GGA-PBEsol gives the (112̄0) surface of palladium platinum nickel germanide PdPt₂NiGe₂ [P3m1, No. 156] (8.0 Å thick layer) a surface energy per unit area of 1.64 J m-2. MACE-MPA-0 (machine-learned potential) predicts that Na₃H₂I(100) [Immm, No. 71] (8.6 Å thick layer) has a surface energy per unit area of 0.28 J m-2. WC predicts that the (010) surface of zirconium cobalt germanide ZrCoGe [Pnma, No. 62] (5.8 Å thick layer) (remark: doubtful: it includes the strain energy of another functional's geometry) has a surface energy per unit area of 2.39 J m-2. MS1 predicts that the (001) surface of Au4Ag3Sn2 [C2/m] (17.1 Å film) (remark: doubtful: it includes the strain energy of another functional's geometry) has a surface energy per unit area of 0.79 J m-2. r²SCAN gives intermetallic Ag₅Cu(010) [Amm2, No. 38] (5.6 Å thick layer) a surface energy per unit area of 1.10 J m-2. r²SCAN gives intermetallic CoAuCuSn₃(101̄0) [P3̄m1, No. 164] (10.6 Å thick layer) a surface energy per unit area of 0.98 J m-2. GGA-PBEsol predicts that α-uranic oxide(101̄0) [P3̄m1, No. 164] (19.5 Å thick layer) has a surface energy per unit area of 0.68 J m-2. GGA-PBEsol gives intermetallic NiAgCu₄Al₂(112̄0) [R3m, No. 160] (6.2 Å thick layer) a surface energy per unit area of 1.53 J m-2. LDA gives the (001) surface of calcium lead sulfide CaPb₄S₅ [Immm, No. 71] (10.4 Å thick layer) (remark: doubtful: it includes the strain energy of another functional's geometry) a surface energy per unit area of 0.72 J m-2. GGA-PBEsol gives intermetallic NiAu(001) [P4/nmm, No. 129] (6.9 Å thick layer) a surface energy per unit area of 1.14 J m-2. GAM predicts that the (010) surface of Ni3Sn2Sb2 [Cm] (8.1 Å film) (remark: doubtful: it includes the strain energy of another functional's geometry) has a surface energy per unit area of 0.72 J m-2. r²SCAN gives intermetallic LaRhGa₃(100) [I4mm, No. 107] (8.6 Å thick layer) a surface energy per unit area of 1.17 J m-2. TM predicts that IrPTe(010) [Pmn2₁, No. 31] (9.8 Å thick layer) has a surface energy per unit area of 1.55 J m-2. LDA gives the (100) surface of Nb2Ir2In [P4/mbm] (3.8 Å film) (remark: doubtful: it includes the strain energy of another functional's geometry) a surface energy per unit area of 2.29 J m-2. HSE06 gives the (010) surface of mercury zinc telluride Hg₂ZnTe₃ [Cc, No. 9] (13.5 Å thick layer) a surface energy per unit area of 0.19 J m-2. HSE06 gives the (101) surface of PtNi8 [I4/mmm] (12.8 Å film) (remark: doubtful: it includes the strain energy of another functional's geometry) a surface energy per unit area of 1.45 J m-2. vdW-DF3-opt1 predicts that Ti₄NO(110) [I4₁md, No. 109] (12.3 Å thick layer) (remark: doubtful: it includes the strain energy of another functional's geometry) has a surface energy per unit area of 2.97 J m-2. r²SCAN+SOC predicts that In₂Al₃P₂As₃(100) [C2, No. 5] (18.2 Å thick layer) (remark: doubtful: it includes the strain energy of another functional's geometry) has a surface energy per unit area of 1.13 J m-2. SOGGA predicts that intermetallic Ba₄Sr₄Ca₅(101) [I4/m, No. 87] (5.5 Å thick layer) (remark: doubtful: it includes the strain energy of another functional's geometry) has a surface energy per unit area of 0.46 J m-2. GGA-PBEsol gives the (001) surface of Sr2CuGe2 [C2/m] (9.9 Å film) a surface energy per unit area of 0.83 J m-2. BEEF-vdW predicts that Al₂PSb(112̄0) [R3m, No. 160] (8.2 Å thick layer) (remark: doubtful: it includes the strain energy of another functional's geometry) has a surface energy per unit area of 0.58 J m-2. LDA predicts that the (010) surface of In3As2Sb [Cmc21] (11.4 Å film) (remark: doubtful: it includes the strain energy of another functional's geometry) has a surface energy per unit area of 0.52 J m-2. LDA predicts that the (101) surface of HfTi2Al4 [I4/mmm] (12.4 Å film) (remark: doubtful: it includes the strain energy of another functional's geometry) has a surface energy per unit area of 1.95 J m-2. GGA-PBEsol predicts that intermetallic Fe₃Al₅(110) [P4/mmm, No. 123] (4.1 Å thick layer) has a surface energy per unit area of 1.92 J m-2.